{"formula": "cubic Laves phase YNi2", "xc": "PBEsol+DMFT", "largest local d moment surviving at long times in the paramagnet [μ_B]": 0.056, "largest instantaneous d-shell moment m_inst [μ_B]": 1.022, "quasiparticle mass enhancement": 1.251}
{"formula": "Nb2O5", "sg": "P-1", "xc": "HSE06+D3", "electron effective mass [m_e]": 1.00, "observed": "Nb2O5 (phase not stated): electron mass = 3 m_e (density-of-states)"}
{"formula": "SiC2N4", "sg": "Pn-3m", "case": "(111) plane strained biaxially by +1.2%", "xc": "DFT (PBEsol)", "calculated band-gap energy [eV]": 4.20}
{"formula": "Sr2Ni3ZnGe4", "sg": "P-4m2", "xc": "r2SCAN meta-GGA", "average volume per atom [Å³/atom]": 17.8}
{"formula": "Fe2Cr3O12", "sg": "P21/c", "case": "on the lattice of Fe2Se3O12", "xc": "HSE06 hybrid DFT", "calculated band-gap energy [eV]": 2.84}
{"formula": "HfAu5Zn4", "sg": "P4/mmm", "case": "(001) plane strained biaxially by +2%", "xc": "r2SCAN meta-GGA", "mean density of states in a window of roughly ±0.2 eV centred on E_F [states/eV per atom]": 0.377, "mean biaxial stress (tension positive) [GPa]": 1.409}
{"formula": "1T-NbS2", "sg": "P-3m1", "case": "-2.4% uniaxial strain along [1-100]", "xc": "rev-vdW-DF2", "average volume per atom [Å³/atom]": 18.6}
{"formula": "W2MoPt", "sg": "R-3m", "xc": "EAM (force field)", "remark": "without LO-TO splitting", "ω_max(Γ) [cm-1]": 182}
{"formula": "BaOsSbO6", "sg": "P312", "xc": "DFT (PBEsol)", "formation energy [eV/atom]": -1.73}
{"formula": "CoPdAuAgSn4", "sg": "Cm", "xc": "r2SCAN meta-GGA", "formation energy [eV/atom]": -0.11}
{"formula": "K2InBiI6", "sg": "R3", "xc": "HSE06 hybrid DFT", "formation energy [eV/atom]": -1.04}
{"formula": "K6Fe2O5", "sg": "Cm", "xc": "DFT (PBEsol)", "formation energy [eV/atom]": -1.29}